Calculated properties

1. rhombohedral FeCoPtNi [R3m, no. 160], (11-20)-oriented surface, 7.8 Å film: vdW-DF-C09 total magnetic moment per atom 1.38 μ_B/atom